Computed values

| crystal | space group | system | measured | functional | formation energy [eV per atom] |
|---|---|---|---|---|---|
| Y3ScSi3 | P2_1/c, No. 14 | - | - | r²SCAN | -0.84 |
| LaVS4 | P2_1/m, No. 11 | - | - | r²SCAN+rVV10 | -1.47 |
| InAl2TiO6 | Pna2_1, No. 33 | - | - | r²SCAN+U | -2.93 |
| Lu2Zn2O5 | Pc, No. 7 | - | - | r²SCAN | -2.77 |
| Ga2HfTaN5 | Pmn2_1, No. 31 | - | - | r²SCAN | -0.96 |
| Ba2HfNbTe6 | P21/m | - | - | r²SCAN | -1.24 |
| NaV4O8 | P-1, No. 2 | - | - | r²SCAN+U | -2.44 |
| Ra4ThMo2O12 | R-3m | - | - | r²SCAN | -2.94 |
| Y2Cu2MgS5 | C2/c, No. 15 | - | - | r²SCAN+rVV10 | -1.61 |
| BiTiOsO6 | P21 | - | - | HSE06 | -1.70 |
| Te | R-3m | - | Te (amorphous): formation enthalpy = 2.7 kcal/mol (298 K, relative to crystalline Te) | r²SCAN+D4 | 0.07 |
| SrPdBi2 | P4/nmm, No. 129 | spin polarization neglected | - | r²SCAN | -0.64 |
| CrC (chromium monocarbide) | P6_3/mmc, No. 194 | - | - | r²SCAN+rVV10 | 0.02 |
| Ta2Mo2SiB6 | Cmmm, No. 65 | - | - | r²SCAN | -0.54 |
| Fe3Co3Ga2 | Pmmm, No. 47 | - | - | r²SCAN | -0.16 |
| Ga4Si | P3m1, No. 156 | - | - | r²SCAN | 0.16 |
| TiSn2As4 | I4/mmm, No. 139 | - | - | r²SCAN+rVV10 | -0.08 |
| Fe3IrCd | P4/nmm, No. 129 | - | - | r²SCAN | -0.04 |
| WRu3 | P6_3/mmc, No. 194 | - | - | r²SCAN | -0.05 |
| Au2S (gold(I) sulfide) | P4/nmm, No. 129 | spin polarization neglected | - | r²SCAN+rVV10 | 0.07 |
| AgGeSiTe4 | Pbcm | - | - | r²SCAN+rVV10 | -0.05 |
| Ni3InP5 | Pmn2_1, No. 31 | - | - | r²SCAN+rVV10 | -0.37 |
| InMoO3 | P2_1/c, No. 14 | - | - | r²SCAN | -1.84 |
| Co3MnO4 | Pmn2_1, No. 31 | - | - | r²SCAN+U | -1.41 |
| KBa5Hf4RuTcO18 | P2/m | - | - | r²SCAN | -3.08 |
| ZrNbSi2 | P2_1/c, No. 14 | - | - | r²SCAN | -0.80 |
| BaY2Bi2O | P4/mmm, No. 123 | - | - | r²SCAN+rVV10 | -1.83 |
| MnAlSi2 | Cmcm | - | - | r²SCAN | -0.03 |
| PbFe2O4 | Ama2, No. 40 | - | - | HSE06 | -1.55 |
| Y2RuO6 | Pbca, No. 61 | - | - | r²SCAN | -2.61 |
| Ta4Ge | P2_1/c, No. 14 | - | - | r²SCAN | -0.14 |
| In2RuTaO8 | P2/c | - | - | r²SCAN | -1.99 |